First-principles data

1. Mg2Rh4GaGe (P4/mmm): r2SCAN bulk modulus 179 GPa